Computed values

r²SCAN gives Ta3Be2GaC (Fd-3m) a heat of formation of -0.42 eV/atom. rev-vdW-DF2 predicts that BaCa2Bi3 (No. 47) has an average volume per atom of 33.0 Å^3/atom.